Simulation summary

[r²SCAN] Cu2PtAl (I-4m2): average net Bader charge per Cu atom = -0.07 e, average net Bader charge per Pt atom = -1.84 e, average net Bader charge per Al atom = 1.98 e
[r²SCAN] Nb2Ni2In (P4/mbm): average net Bader charge per Nb atom = 1.09 e, average net Bader charge per Ni atom = -1.01 e, average net Bader charge per In atom = -0.15 e
[r²SCAN] AgSn2GeSe4 (P2/m, No. 10): average net Bader charge per Ag atom = 0.39 e, average net Bader charge per Sn atom = 0.99 e, average net Bader charge per Ge atom = 0.72 e, average net Bader charge per Se atom = -0.77 e
[r²SCAN] CaBiCuS3 (P21/m, No. 11): average net Bader charge per Ca atom = 1.54 e, average net Bader charge per Bi atom = 1.40 e, average net Bader charge per Cu atom = 0.40 e, average net Bader charge per S atom = -1.11 e